r2SCAN ΔSCF predicts that Mg at the Ga position (Mg_Ga) in zinc blende gallium arsenide in No. 216 (charge -1, atom: As with 3 Ga at 2.42 Å and 1 Mg at 2.54 Å, 2.5 Å from the defect) (remark: such values missed their lab check; one k-point can split like atoms by about 0.3 eV) has an As 3d core-level shift (CLS) referenced to the ideal bulk crystal of -0.66 eV, an initial-state component of the arsenic 3d XPS chemical shift, referenced to the defect-free host of -0.75 eV and a ΔEB(As 3d) due to final-state effects (vs. the pristine host) of 0.09 eV.